## Ti5Nb3C4 in Cm, monoclinic, neutral C vacancy (V_C) (site 3 of 3), supercell of 24 atoms
DFT-PBEsol results
density of states within about 0.4 eV of the Fermi energy: 0.719 states/eV per atom

## TaMo4N5 in Amm2, orthorhombic, neutral Mo vacancy (V_Mo) (site 4 of 4), supercell of 50 atoms
DFT-r2SCAN results
density of states within about 0.4 eV of the Fermi energy: 0.429 states/eV per atom

## Mg4Au3Ga in P4/mmm, tetragonal, neutral antisite Au on the Ga sublattice (Au_Ga), supercell of 32 atoms
DFT-HSE06 results
density of states within about 0.4 eV of the Fermi energy: 0.236 states/eV per atom

## Mg3PdAl3Ge2 in P-62m, hexagonal
DFT-r2SCAN results
density of states within about 0.4 eV of the Fermi energy: 0.216 states/eV per atom

## TaRhCu4 in F-43m, cubic
rMS-RPBEl results
density of states within about 0.4 eV of the Fermi energy: 0.408 states/eV per atom

## TiRhCoIn in I-4m2, neutral Rh vacancy, 32-atom cell
DFT-PBEsol results
density of states within about 0.4 eV of the Fermi energy: 0.613 states/eV per atom
spin polarization near EF: -0.02 %
total spin moment per cell: 0.507 Bohr magnetons
largest atomic spin magnetic moment: 0.964 Bohr magnetons

## WNi6Ga in P4/mmm, In substituting for Ga, 1 in 4
DFT-HSE06 results
density of states within about 0.4 eV of the Fermi energy: 0.536 states/eV per atom

## eta2-AlCu, Ga-for-Cu substitution (Ga_Cu) (site 2 of 3), Ga doping level: 6.67%
DFT (LDA) results
density of states within about 0.4 eV of the Fermi energy: 0.229 states/eV per atom

## Co2FeSi in Fm-3m, Li substituting for Co, 1 in 16
DFT-HSE06 results
density of states within about 0.4 eV of the Fermi energy: 0.132 states/eV per atom
spin polarization near EF: 75.56 %
total spin moment per cell: 46 Bohr magnetons
largest atomic spin magnetic moment: 3.315 Bohr magnetons

## CaZn4Al2 in I4/mmm, tetragonal, neutral N at an interstitial site (N_i), supercell of 28 atoms
DFT-PBEsol results
density of states within about 0.4 eV of the Fermi energy: 0.335 states/eV per atom

## BaAuGe in P6_3/mmc, hexagonal, Zn-for-Au substitution (Zn_Au), 1 out of 8
BLYP results
density of states within about 0.4 eV of the Fermi energy: 0.701 states/eV per atom

## Pt5CdP in P4/mmm, tetragonal, neutral antisite P on the Pt sublattice (P_Pt) (11-fold site), supercell of 28 atoms
DFT-PBEsol results
density of states within about 0.4 eV of the Fermi energy: 0.331 states/eV per atom

## NaCl-type USb, Zr-for-U substitution (Zr_U), 1 out of 16
DFT-PBEsol results
density of states within about 0.4 eV of the Fermi energy: 3.135 states/eV per atom
spin polarization near EF: 81.24 %
total spin moment per cell: 38.74 Bohr magnetons
largest atomic spin magnetic moment: 2.240 Bohr magnetons

## Ba2Pt4NiGe3 in P-4m2, tetragonal, neutral Ge vacancy (V_Ge) (4-fold site), supercell of 30 atoms
r2SCAN+SOC results
density of states within about 0.4 eV of the Fermi energy: 0.659 states/eV per atom

## Ni3Au4 in I4/mmm, tetragonal, neutral antisite Ni on the Au sublattice (Ni_Au) (12-fold site), supercell of 35 atoms
DFT-PBEsol results
density of states within about 0.4 eV of the Fermi energy: 1.208 states/eV per atom
spin polarization near EF: -36.15 %
total spin moment per cell: 6.113 Bohr magnetons
largest atomic spin magnetic moment: 0.540 Bohr magnetons

## MgMnIn4S8 in R3m, rhombohedral, Hg-for-In substitution (Hg_In) (4-fold site), 1 out of 8
optB86b-vdW results
remark: not the ground state
density of states within about 0.4 eV of the Fermi energy: 0.156 states/eV per atom
spin polarization near EF: 67.73 %
total spin moment per cell: 8.994 Bohr magnetons
largest atomic spin magnetic moment: 4.092 Bohr magnetons

## Ca2MgAl3 in R-3m, rhombohedral, In-for-Al substitution (In_Al), 1 out of 24
TM results
density of states within about 0.4 eV of the Fermi energy: 0.551 states/eV per atom

## Zr2Mo2SiGe in P2_1/m, monoclinic
DFT-PBEsol results
density of states within about 0.4 eV of the Fermi energy: 0.476 states/eV per atom
polycrystalline shear modulus in the Voigt-Reuss-Hill approximation: 101.1 GPa
VRH Young's modulus: 257.1 GPa
ω_max(Γ) of the simulation cell: 396.3 cm-1
alloy formation enthalpy from the Pnma parent compounds ZrMoSi and ZrMoGe: -0.983 meV per atom
Poisson's ratio (Voigt–Reuss–Hill average): 0.271

## AgZn5 in P-62m, hexagonal, neutral Zn vacancy (V_Zn) (next to 2 Ag and 10 Zn), supercell of 36 atoms
DFT (LDA) results
density of states within about 0.4 eV of the Fermi energy: 0.202 states/eV per atom

## ZnVAlO4 in Imma, orthorhombic, Ti-for-vanadium substitution (Ti_V), 1 out of 4
DFT-PBEsol results
density of states within about 0.4 eV of the Fermi energy: 0.314 states/eV per atom
spin polarization near EF: 88.65 %
total spin moment per cell: 7 Bohr magnetons
largest atomic spin magnetic moment: 1.751 Bohr magnetons

## Sc2Zr3C4 in C2/m, monoclinic, Ta-for-Zr substitution (Ta_Zr) (6-fold site), 1 out of 9
AM05 results
density of states within about 0.4 eV of the Fermi energy: 0.375 states/eV per atom

## Rh7Co in Fm-3m, neutral Co vacancy, 32-atom cell
DFT-r2SCAN results
remark: not the ground state
density of states within about 0.4 eV of the Fermi energy: 1.171 states/eV per atom
spin polarization near EF: -8.06 %
largest atomic spin magnetic moment: 2.362 Bohr magnetons

## Sr3In11 in C2/m, monoclinic, Tl-for-In substitution (Tl_In) (10-fold site), 1 out of 22
DFT-HSE06 results
density of states within about 0.4 eV of the Fermi energy: 0.342 states/eV per atom

## 1T-TaS2 in P-3m1, trigonal, Hf-for-Ta substitution (Hf_Ta), 1 out of 9
DFT-r2SCAN results
density of states within about 0.4 eV of the Fermi energy: 0.439 states/eV per atom

## Mg4RhNi in I422, tetragonal, neutral antisite Ni on the Mg sublattice (Ni_Mg), supercell of 24 atoms
DFT-r2SCAN results
density of states within about 0.4 eV of the Fermi energy: 0.537 states/eV per atom

## Sc2In4Te3S5 in Pm
r2SCAN+D3(BJ) results
density of states within about 0.4 eV of the Fermi energy: 0.311 states/eV per atom
alloy formation enthalpy from the R-3m parent compounds ScIn2Te4 and ScIn2S4: -1.467 meV per atom

## Ti4AlCNO in Imm2, orthorhombic
DFT-r2SCAN results
density of states within about 0.4 eV of the Fermi energy: 0.302 states/eV per atom
alloy formation enthalpy from the P-6m2 parent compounds Ti4AlC2O and Ti4AlN2O: -26.91 meV per atom

## L12 CoPt3, Hf-for-Co substitution (Hf_Co), 1 out of 8
r2SCAN+rVV10 results
density of states within about 0.4 eV of the Fermi energy: 0.769 states/eV per atom
spin polarization near EF: -12.02 %
total spin moment per cell: 20.62 Bohr magnetons
largest atomic spin magnetic moment: 2.318 Bohr magnetons

## TaIr in #51, Ir-site Bi (site 2 of 2), 1/12 substitution
DFT (LDA) results
density of states within about 0.4 eV of the Fermi energy: 0.728 states/eV per atom

## HfTiNbN3 in P3m1, trigonal, S-for-N substitution (S_N) (next to 3 Hf and 3 Nb), 1 out of 27
DFT-r2SCAN results
remark: doubtful: the result may have an error that comes from the set-up or the analysis
density of states within about 0.4 eV of the Fermi energy: 0.394 states/eV per atom

## Ca3Ni7Si2 in R-3m, rhombohedral
DFT-PBEsol results
density of states within about 0.4 eV of the Fermi energy: 0.567 states/eV per atom
polycrystalline shear modulus in the Voigt-Reuss-Hill approximation: 54.66 GPa
VRH Young's modulus: 141.1 GPa
elastic tensor component C11: 176.5 GPa
elastic tensor component C12: 69.51 GPa
elastic tensor component C13: 77.36 GPa

## YScSb2 in R-3m, Hf substituting for Y, 1 in 7
r2SCAN+SOC results
density of states within about 0.4 eV of the Fermi energy: 0.184 states/eV per atom